DFT results

compound, symmetry, system, functional, result, experimental value
TaMoCN, R3m, "substitutional boron on the carbon site, on 1 of 7 sublattice sites", DFT (PBEsol), density of electronic states g(E) within roughly 0.4 eV on either side of the Fermi level 0.354 states/eV per atom, -
CuScAsCl, R3m, -, PBE+D3(BJ), volume per atom 22 A^3/atom, -
ordered Mg0.5Zn0.5O, R-3m, "(10-10) surface plane, thickness t = 3.5 Å", DFT (LDA), conduction band minimum below the vacuum level 3.9 eV, -
Pb6SSe2Te3, C2/m, "(010) surface plane, thickness t = 6.6 Å", PET-OMat-S (machine-learned potential), surface energy per unit area 0.4 J/m2, -
ordered MgGe0.5Si0.5O3, R3, "neutral magnesium-on-germanium antisite, 40-atom supercell, elemental reference states", DFT (PBE), formation energy 2.4 eV, -
corundum-type In2O3, -, "(0001) surface plane, thickness t = 7.4 Å", MACE-MPA-0+D3(BJ) (machine-learned potential), surface energy per unit area 1.4 J/m2, -
Ti2Mo3, -, "(100) film, about 13 Å thick ({211} on the underlying cubic axes), with Ta for the outermost Ti", DFT (PBEsol), avg. NN distance r_NN 2.623 angstrom; distance between the outermost atomic planes 11.21 angstrom; nearest-neighbour distance from a substitution site to the rest of the slab 2.558 angstrom, -
ferroelectric orthorhombic ZrO2, -, "(100) surface plane, thickness t = 10.5 Å", DFT (PBE), conduction band minimum below the vacuum level 3.7 eV, ZrO2 (phase not stated): electron affinity 2.5 eV